Calculated properties

tetragonal LaSi<sub>2</sub>TaO<sub>8</sub>(100) (I-4m2) (3.4 Å slab) was studied in DFT (PBEsol), where its EA equals 5.0 eV.